Calculated properties

## otherwise H-passivated 4H-SiC (11-20) surface, reaction F* + H* → HF(g) (recombinative desorption) at two bonded surface atoms (Si-F and C-H), simulation cell of area 1.07 nm²
HSE06-D3(BJ)//r2SCAN+rVV10 results
remark: not checked against measurements
E(separated products) − E(initial state): 4.45 eV
ΔE_rxn to the adsorbed products, prior to product desorption: 3.83 eV
desorption energy of the gaseous byproduct: 0.62 eV

## hydroxylated monoclinic HfO2(-111), with 2.3 terminal OH and 2.3 bridging OH per nm², reaction O-H* + SiMe3(NHSiMe3) → O-SiMe3* + SiMe3(NH2) (first ligand exchange), 1.31 nm² cell
HSE06-D3(BJ)//r2SCAN+rVV10 results
remark: not checked against measurements; other bonds change too
overall reaction energy, from separated reactants to separated products: -1.00 eV
energy change from separated reactants to products still adsorbed on the surface: -2.41 eV
desorption energy E_des (gaseous product): 1.41 eV

## the reaction Al(hfac)Cl* → Al(hfac)* + Cl* on Al/Cu-terminated θ-CuAl2(101), hfac: hexafluoroacetylacetonate
r2SCAN+rVV10//rev-vdW-DF2 results
remark: this method puts whole depositions too far uphill
energy change of the surface reaction, each species adsorbed on its own: 0.26 eV

## splitting of surface-bound N2H4 into 2 surface-bound NH2 fragments on the (211) face of iridium already carrying 9.1 NH per square nanometer, A = 1.09 nm²
optB88-vdW//rev-vdW-DF2 results
remark: not checked against measurements; the layer rearranges into a higher form than its reference, and a lower one may exist
energy change of the surface reaction, each species adsorbed on its own: -0.93 eV